Computed values

At the r²SCAN+rVV10 level, Ce2H2ICl3 (space group P3m1, No. 156) shows a G-modulus of 16.5 GPa, a Young's modulus E of 41.0 GPa, a ν of 0.24, a volumetric mass density of 4.53 g/cm³, a bulk modulus of elasticity of 21.3 GPa and a universal elastic anisotropy (AU) of 3.8.
According to r²SCAN+U+rVV10, Mn4Co2CaO12 (space group C2, No. 5) has an average Bader volume of Ca of 12.9 Å^3, an average Bader volume of Co of 7.3 Å^3, an average Bader volume of Mn of 6.7 Å^3 and an average Bader volume of O of 12.7 Å^3.
According to r²SCAN+rVV10, Ti2CTe2 (space group P-3m1, No. 164) has a formation energy from the elements of -0.77 eV atom⁻¹.
According to DFT (r2SCAN), recoil-free γ-ray resonance absorption by antimony-121 in Cu2SbF8 (space group C2/m, No. 12) has a δ(Sb) relative to InSb of 9.23 mm/s, a Mössbauer quadrupole coupling of antimony of -3.92 mm/s, a Sb-site Vzz of 8.94 ×10²¹ V/m² and a quadrupole asymmetry parameter for antimony of 0.30.